| formula | symmetry | case | functional | result |
|---|---|---|---|---|
| tetragonal AgAsOF4 | I-4 | - | r2SCAN+rVV10 | calculated Kane energy parameter of the lowest vertical band-to-band transition 0.08 eV |
| monoclinic InGa2Se3 | C2/m | - | r2SCAN+rVV10 | calculated Kane energy parameter of the lowest vertical band-to-band transition 1.86 eV |
| monoclinic Si6ICl2 | C2/m | - | r2SCAN+rVV10 | calculated Kane energy parameter of the lowest vertical band-to-band transition 0.00 eV |
| rhombohedral Cs3Na3As2 | R-3m | - | r2SCAN+rVV10 | calculated Kane energy parameter of the lowest vertical band-to-band transition 3.61 eV; calculated offset of the absorption edge above Eg 0.25 eV |
| hexagonal SrNb2WSe6 | P-62m | - | r2SCAN+rVV10 | calculated Kane energy parameter of the lowest vertical band-to-band transition 2.89 eV; calculated offset of the absorption edge above Eg 0.13 eV |
| InSn2F5 | P-1 | - | DFT-r2SCAN | calculated Kane energy parameter of the lowest vertical band-to-band transition 1.90 eV |
| orthorhombic BaYCuS3 | Cmcm | - | DFT-r2SCAN | calculated Kane energy parameter of the lowest vertical band-to-band transition 0.01 eV |
| tetragonal InSn2Cl5 | I4/mcm | - | r2SCAN+rVV10 | calculated Kane energy parameter of the lowest vertical band-to-band transition 0.00 eV |
| orthorhombic K2P2S6 | Immm | - | r2SCAN+rVV10 | calculated Kane energy parameter of the lowest vertical band-to-band transition 0.00 eV |
| orthorhombic AgMoO2(AsO4) | Pna21 | - | DFT-r2SCAN | calculated Kane energy parameter of the lowest vertical band-to-band transition 0.03 eV |
| OsOF4 | P212121 | - | r2SCAN+rVV10 | calculated Kane energy parameter of the lowest vertical band-to-band transition 0.00 eV |
| orthorhombic Cs2NaGaP2 | Ibam | gap: HSE06, wavelength: 589, thickness: 500 | DFT-r2SCAN | calculated Kane energy parameter of the lowest vertical band-to-band transition 0.00 eV |
| chalcopyrite MgGeAs2 | - | - | DFT-r2SCAN | calculated Kane energy parameter of the lowest vertical band-to-band transition 4.31 eV; calculated offset of the absorption edge above Eg 0.23 eV |
| monoclinic SrSnS2 | Pm | - | DFT-r2SCAN | calculated Kane energy parameter of the lowest vertical band-to-band transition 1.82 eV; calculated offset of the absorption edge above Eg 0.28 eV |
| monoclinic NbOBr2 | C2 | gap: HSE06, wavelength: 435, thickness: 500 | r2SCAN+D4 | calculated Kane energy parameter of the lowest vertical band-to-band transition 0.00 eV |
| monoclinic K3CuAg2As2 | C2/m | gap: HSE06, wavelength: 589, thickness: 500 | DFT-r2SCAN | calculated Kane energy parameter of the lowest vertical band-to-band transition 1.64 eV |